DFT results

SCAN run on GaB2AlN3As (space group No. 6) (remark: doubtful: it includes the strain energy of another functional's geometry) finished: enthalpy of mixing ΔH_mix from the Pm end members Ga3AlN3As and B3AlN3As = 115.1 meV atom⁻¹
SCAN run on Ga2BAlN3As (space group Pm) (remark: doubtful: it includes the strain energy of another functional's geometry) finished: enthalpy of mixing ΔH_mix from the Pm end members Ga3AlN3As and B3AlN3As = -97.46 meV atom⁻¹